Formula & System & Functional & Remark & Result \\
\hline
gaseous 4-CF3C6H4NH2 & name: 4-(trifluoromethyl)aniline & G0W0@ωB97X-D3(BJ)//ωB97X-D3(BJ) & - & IE of occupied level 7, numbered from the top with degenerate levels merged 14.7 eV; IE of occupied level 8, numbered from the top with degenerate levels merged 14.9 eV; IE of occupied level 9, numbered from the top with degenerate levels merged 14.9 eV; IE of occupied level 10, numbered from the top with degenerate levels merged 15.1 eV; IE of occupied level 11, numbered from the top with degenerate levels merged 15.3 eV; IE of occupied level 12, numbered from the top with degenerate levels merged 15.9 eV \\
a shorted capacitor of tetragonal (P42/nmc) ZrO2 (100) between Ni(001) electrodes & 8 cation planes thick, clamped to the polar phase's lattice, pseudocubic indices, fourfold axis in the plane along the polar phase's long axis, fcc Ni strained to fit the film, abrupt single-domain model & PBEsol with a finer k-mesh on r2SCAN+rVV10 geometries & not checked against measurements & total energy referenced to the corresponding polar-phase capacitor 56 meV per formula unit \\